DFT results

According to hybrid DFT (HSE06), interstitial Fe in monoclinic HfO2 in P21/c (net spin 3 μB at charge +3 and 4 μB at charge +2) (remark: a lower electronic state was found; such energies were too low in their lab check) has a vertical emission energy if radiative (electron capture at charge +3) of 2.52 eV and a vertical photoionization energy (electron release from charge +2) of 5.24 eV.
According to DFT (r2SCAN), a Ti dopant on a Si site complexed with a H interstitial (Ti_Si–H_i) in β-silicon nitride (spin-polarized, total moment 0 μB at charge state -1 and 1 μB at charge state -2) (remark: such energies were too low in their lab check) has a vertical emission energy if radiative (electron capture at charge -1) of 0.12 eV, a vertical photoionization energy (electron release from charge -2) of 1.57 eV, a vertical emission energy if radiative (hole capture at charge -2) of 3.42 eV and a vertical photoionization energy (hole release from charge -1) of 4.87 eV.
According to DD-r²SCAN, a N interstitial (N_i) in bixbyite indium oxide (spin-polarized, total moment 2 μB at charge state +1 and 1 μB at charge state 0) (remark: the host also self-traps holes; such values missed their lab check) has a vertical emission energy if radiative (hole capture at charge 0) of 1.53 eV.
According to DD-r²SCAN, B on a lattice site complexed with a lattice vacancy (B_Ge–V_Ge) in germanium-I (spin-polarized, total moment 0 μB at charge state -1 and 1 μB at charge state -2) (remark: the spin is unsure; the pair isn't bound at some charges; depends on the cell's size; such values missed their lab check) has a vertical emission energy if radiative (electron capture at charge -1) of 0.30 eV, a vertical photoionization energy (electron release from charge -2) of 0.37 eV, a vertical emission energy if radiative (hole capture at charge -2) of 0.34 eV and a vertical photoionization energy (hole release from charge -1) of 0.41 eV.
At the DD-r²SCAN level, a N dopant on an O site (N_O) in cubic yttrium oxide in Ia-3, no. 206 (N↑ − N↓ equivalent to 1 μB at q = +4 and 2 μB at q = +3, higher-lying local minimum at q = +3) (remark: it has rearranged away from the named sites; one charge is never the lowest (negative U); the host also self-traps holes; such values missed their lab check) shows a vertical emission energy if radiative (hole capture at charge +3) of 2.40 eV and a vertical photoionization energy (hole release from charge +4) of 4.61 eV.
According to DD-r²SCAN, Au on Si's site next to interstitial vanadium (V, which isn't a vacancy) in diamond cubic Si in Fd-3m (net spin 2 μB at charge 0 and 3 μB at charge -1) (remark: such values missed their lab check) has a vertical emission energy if radiative (electron capture at charge 0) of 0.32 eV, a vertical photoionization energy (electron release from charge -1) of 0.49 eV, a vertical emission energy if radiative (hole capture at charge -1) of 0.66 eV and a vertical photoionization energy (hole release from charge 0) of 0.82 eV.
At the DFT (r2SCAN) level, a Hg dopant on a Ti site (Hg_Ti) in rutile (titanium dioxide) (spin-polarized, total moment 0 μB at charge state +2 and 1 μB at charge state +1) (remark: one charge is never the lowest (negative U); depends on the cell's size; such energies were too low in their lab check) shows a vertical emission energy if radiative (electron capture at charge +2) of 0.94 eV.
At the hybrid DFT (HSE06) level, Co on Mg's site in MgO in Fm-3m (net spin 1 μB at charge +2 and 0 μB at charge +1) (remark: the spin is unsure; such energies were too low in their lab check) shows a vertical emission energy if radiative (electron capture at charge +2) of 5.14 eV and a vertical photoionization energy (hole release from charge +2) of 1.40 eV.
According to DD-r²SCAN, a native N interstitial (N_i) in cubic boron nitride (spin-polarized, total moment 2 μB at charge state +1 and 1 μB at charge state 0) (remark: such values missed their lab check) has a vertical emission energy if radiative (electron capture at charge +1) of 3.74 eV, a vertical photoionization energy (electron release from charge 0) of 5.07 eV, a vertical emission energy if radiative (hole capture at charge 0) of 1.61 eV and a vertical photoionization energy (hole release from charge +1) of 2.94 eV.
According to hybrid DFT (HSE06), a Ge dopant on a Si site complexed with a Si-site vacancy (Ge_Si–V_Si) in 4H-silicon carbide (both defect sites at hexagonal (h) Si positions, net magnetization 2 μB in charge state 0 and 3 μB in charge state -1, with charge state 0 in a metastable structure) (remark: the same atoms are lower as another defect; may be a broken-symmetry spin state; the pair isn't bound at some charges; such energies were too low in their lab check) has a vertical emission energy if radiative (electron capture at charge 0) of 1.64 eV, a vertical photoionization energy (electron release from charge -1) of 2.11 eV, a vertical emission energy if radiative (hole capture at charge -1) of 1.03 eV and a vertical photoionization energy (hole release from charge 0) of 1.50 eV.
At the DD-r²SCAN level, Zr on Ga's site next to a vacancy of Ga in beta-Ga2O3 in C2/m (on the Ga site with 4 O neighbours at a mean 1.84 Å and the Ga site with 4 O neighbours at a mean 1.84 Å, net spin 1 μB at charge -1 and 0 μB at charge -2, in a metastable form at charge -1) (remark: it has rearranged away from the named sites; one charge is never the lowest (negative U); such values missed their lab check) shows a vertical emission energy if radiative (electron capture at charge -1) of 1.79 eV and a vertical photoionization energy (electron release from charge -2) of 4.61 eV.
At the DD-r²SCAN level, a Li dopant on a Ga site complexed with a Sc dopant on a Ga site (Li_Ga–Sc_Ga) in wurtzite gallium nitride (spin-polarized, total moment 3 μB at charge state +1 and 2 μB at charge state 0) (remark: the same atoms are lower as another defect; the spin is unsure; such values missed their lab check) shows a vertical emission energy if radiative (electron capture at charge +1) of 2.66 eV and a vertical photoionization energy (hole release from charge +1) of 1.03 eV.